First-principles data

Y<sub>4</sub>CaCdSe<sub>8</sub> (F-43m) by LDA → electron effective mass 0.28 m_0